Simulation summary

PBEsol run on EuNiGe₃ (I4mm, #107) finished: largest spin moment on one atom = 6.478 μB